Formula, Case, Method, Remark, Result
reaction Ru(CH3NC(CH3)NCH2)(Me-amd)* → Ru(Me-amd)* + CH3NC(CH3)NCH2* on Ru(10-11), "Me-amd: N,N'-dimethylacetamidinate", optB88-vdW//rev-vdW-DF2, this method puts whole depositions too far uphill, ΔrE for separately adsorbed species 0.03 eV
surface reaction CH3C(O)2CHC(CH2)O* + O* ⟶ CH3C(O)2CHC(CH)O* + OH* on the Mo(110) slab, -, RPBE//rev-vdW-DF2, not checked against measurements, ΔrE for separately adsorbed species 0.87 eV
amorphous SiO2 surface with an OH density of 4.1 nm⁻², "reaction [C4H10O2Si]H* + MoO2Cl2 → [C4H10O2Si]MoO2Cl* + HCl at a full inhibitor layer of butyltrihydroxysilane (bound by Si(nBu)(OH)3 + H* → SiC4H11O2* + H2O; 2.8 per nm²), less one molecule per cell,, 1.45 nm² of surface per supercell", ωB97M-V//r2SCAN+rVV10, not checked against measurements; one patch of a glass that a learned potential made; the slab has a lower form, ΔE_rxn (separated reactants → adsorbed products) -0.74 eV
reaction Ti(N(CH3)2)3(Cp)* + H* → Ti(N(CH3)2)3* + CpH* on Si-terminated C54-TiSi2(111), -, r2SCAN+rVV10//rev-vdW-DF2, this method puts whole depositions too far uphill, ΔrE for separately adsorbed species -0.02 eV
pristine Co(0001), "reaction Hf(NMe2)4 → C8H23HfN4* + H* (by C-H scission; Hf(NMe2)4 = tetrakis(dimethylamido)hafnium) at a full inhibitor layer of ethanol (bound by EtOH → C2H5O* + ½ H2; 5.4 per nm²), 1.47 nm² of surface per supercell", r2SCAN+rVV10, "not checked against measurements; the inhibitors move aside, over an unknown barrier", ΔE_rxn (separated reactants → adsorbed products) 0.72 eV
bare Ir(111), "reaction Br* + H* → HBr (ligand's removal by adsorbed hydrogen; following HBr → Br* + H*), 1.02 nm² cell", rev-vdW-DF2//r2SCAN+rVV10, not checked against measurements, "reaction energy to the separated products 1.71 eV; reaction energy ΔE before by-product desorption, products adsorbed 1.36 eV; E_des of the gaseous product 0.34 eV"